{"formula": "anatase (titanium dioxide)", "case": "pair made of an aluminum-for-titanium substitution and a hydrogen interstitial defect, charge 0, C1 symmetry", "xc": "HSE06 at r2SCAN's lattice", "d(H–O) at the defect [Å]": 0.972, "d(H···O) from the defect H to the closest acceptor it faces [Å]": 2.07, "mean separation of the defect's aluminum atom from 5 neighbouring oxygen atoms [Å]": 1.901}
{"formula": "alpha-quartz SiO2", "sg": "P3221", "case": "vacancy of Si next to interstitial H, charge +1, C1 symmetry", "xc": "RPBE at r2SCAN's lattice", "remark": "further local modes may be missing; may depend on the cell's size and k-points", "d(H–O) at the defect [Å]": 0.967, "d(H···O) from the defect H to the closest acceptor it faces [Å]": 2.12, "O–O bond length at the defect [Å]": 1.221}
{"formula": "corundum (alumina)", "case": "pair made of a lanthanum-for-aluminum substitution and a hydrogen interstitial defect, charge +1, C1 symmetry", "xc": "r2SCAN", "d(H–O) at the defect [Å]": 0.984, "d(H···O) from the defect H to the closest acceptor it faces [Å]": 1.779, "total spin moment m_spin [Bohr magnetons]": 0}
{"formula": "polar orthorhombic hafnium oxide", "sg": "Pca2_1", "case": "pair made of a vacancy on the hafnium sublattice and a hydrogen interstitial defect, charge -3, C1 symmetry", "xc": "HSE06 at r2SCAN's lattice", "d(H–O) at the defect [Å]": 0.964, "d(H···O) from the defect H to the closest acceptor it faces [Å]": 2.321}
{"formula": "beta-gallium oxide", "sg": "C2/m", "case": "pair made of a hydrogen interstitial defect and a native oxygen interstitial, charge -1, C1 but nearly Cs symmetry", "xc": "RPBE at r2SCAN's lattice", "d(H–O) at the defect [Å]": 0.999, "d(H···O) from the defect H to the closest acceptor it faces [Å]": 1.34}
{"formula": "magnesium oxide (MgO)", "sg": "Fm-3m", "case": "pair made of a boron-for-magnesium substitution and a hydrogen interstitial defect, charge +2, Cs symmetry", "xc": "HSE06 at r2SCAN's lattice", "d(H–O) at the defect [Å]": 0.970, "d(H···O) from the defect H to the closest acceptor it faces [Å]": 2.311, "mean separation of the defect's boron atom from 3 neighbouring oxygen atoms [Å]": 1.395}
{"formula": "bixbyite indium oxide", "sg": "Ia-3", "case": "pair made of a fluorine interstitial defect and a hydrogen interstitial defect, charge 0, C1 symmetry", "xc": "PBEsol at r2SCAN's lattice", "d(H–O) at the defect [Å]": 0.997, "d(H···O) from the defect H to the closest acceptor it faces [Å]": 1.881, "mean separation of the defect's fluorine atom from 2 neighbouring indium atoms [Å]": 2.148}
{"formula": "rutile germanium dioxide", "case": "hydrogen interstitial defect, charge +1, Cs symmetry", "xc": "r2SCAN", "d(H–O) at the defect [Å]": 0.990, "d(H···O) from the defect H to the closest acceptor it faces [Å]": 1.925, "total spin moment m_spin [Bohr magnetons]": 0}